DFT results

With r²SCAN+D3(BJ), we obtain for dehydroxylated pyrophyllite (Al2Si4O11) (P-1) (+1.5% biaxial strain in the (001) plane) a calculated E_gap of 4.87 eV.